DFT results

HfZrC2 [R-3m], neutral Hf-on-Zr antisite, 28-atom cell by WC => N(E) within ~0.4 eV of E$_F$ 0.156 states/eV per atom
ordered Ta$_{0.6}$Nb$_{0.4}$N [Amm2], S$_\text{N}$ (site 2 of 5), dopant: S, 20% by r²SCAN => N(E) within ~0.4 eV of E$_F$ 0.218 states/eV per atom
Co$_3$PdGeSi$_3$ [R3], Al$_\text{Co}$, dopant: Al, 8.33% by GGA-PBEsol (remark: doubtful: the average over energy may be far from the value at the Fermi level itself, and can even change the other way) => N(E) within ~0.4 eV of E$_F$ 0.425 states/eV per atom
Sc$_3$Cd$_2$AgSn$_3$ [Amm2] by GGA-PBEsol (remark: doubtful) => N(E) within ~0.4 eV of E$_F$ 0.685 states/eV per atom